DFT results

Compound, Space group, Case, Functional, Remark, Result
IrAuSn₄, P4/mmm, -, OFR2, -, density of states within about 0.2 eV of the Fermi level 0.371 states/eV per atom
HfCu₂Si₂, I4/mmm, -, DFT-r2SCAN, -, lattice constant a 3.713 Å; lattice constant c 10.17 Å; density 8.567 g/cm³; mean distance to the nearest neighbour 2.409 Å; shortest distance between two atoms 2.260 Å
ScAgSnS₃, Cmcm, -, DFT-HSE06, -, calculated band gap 1.3 eV
ordered BaSe₀.₅Te₀.₅, Pmmn, "(010) surface plane, t_film = 10.2 Å", DFT-r2SCAN, -, ionization potential 4.3 eV
weissbergite (TlSbS₂), P1̄, "(001) surface plane, t_film = 11.2 Å", DFT (LDA), doubtful: it includes the strain energy of another functional's geometry, surface energy 0.3 J/m2
Ta7Rh6, R-3m, -, DFT-r2SCAN, -, lattice constant a 5.206 Å; lattice constant c 26.65 Å; density 15.01 g/cm³; mean distance to the nearest neighbour 2.635 Å; shortest distance between two atoms 2.564 Å
BaSiSe₃, C2/m, "silicon-site aluminum, 1-in-8 replacement", PET-MAD-S 1.6 (machine-learned potential), -, substitution energy -0.7 eV
VPd₁₂, Im3̄, -, DFT-r2SCAN, -, density of states within about 0.4 eV of the Fermi level 1.194 states/eV per atom